Computed values

α-cristobalite SiO2(101) with 4.9 single silanols per nm², band of the Si-O stretch of OH bonded to Hf and Si (one mode per cell) at the reacting site after the step O-HfCl3* + H2S → O-HfCl2(SH)* + HCl (earlier: HfCl4 binds at O-H and loses Cl as HCl), 1.6 nm² cell
functional: r²SCAN+rVV10
remark: not checked against measurements; the product may have lower forms
absolute IR intensity A per cell (E-field perpendicular to the surface): 55 km/mol